Computed values

2H-AlN, arsenic incorporated on the nitrogen sublattice (As(N)), charge +3, spin 1/2, about C1 symmetry, nucleus: N with 4 Al at 1.83 to 1.92 Å, 3.19 Å from the atom with the most spin, mean of 2 alike by HSE06 hybrid DFT → ¹⁴N HFC principal value Aii (lowest in magnitude) 4.88 MHz, ¹⁴N HFC principal value Aii (second largest in magnitude) 4.91 MHz, A(¹⁴N) principal value (largest in magnitude) 17.5 MHz, part of the ¹⁴N hyperfine constant a_iso due to core-electron spin polarization -4.11 MHz
Ta₃N₅ in No. 63, phosphorus incorporated on the tantalum sublattice (P(Ta)), site 8f (6 × N, mean bond length 2.09 Å) by r2SCAN meta-GGA (remark: this charge state isn't settled) → Bader charge on P for defect charge state q = +4 3.56 e, Bader charge on P for defect charge state q = +3 3.58 e, Bader charge on P for defect charge state q = 0 3.39 e
underdense amorphous InGaZnO₄ of density 4.75 g/cm³, O atom (bonded to 2 In and 1 Ga; 2.99 Å from the defect) at an O vacancy (charge 0; the missing O was bonded to 2 In and 1 Zn; nearest metals Zn at 1.6 Å, In at 1.9 Å, In at 2.5 Å, Ga at 3.0 Å and Ga at 3.5 Å) by LAK on r2SCAN geometries (remark: such values missed their lab check; a learned potential made the glass) → NQCC C_Q for ¹⁷O 4.01 MHz
diamond cubic Si in Fd-3m, interstitial Si, charge +1, spin 1/2, about C3v symmetry, nucleus: Si with 5 Si at 2.35 to 2.47 Å, 2.41 Å from the atom with the most spin, mean of 3 alike by DD-PBE0 on HSE06 geometries (remark: this charge is never the stable one; the isotropic part lacks core polarization) → ²⁹Si isotropic hyperfine coupling constant -38.4 MHz, anisotropic HF interaction constant b for ²⁹Si (defined by A∥ = a + 2b) -3.00 MHz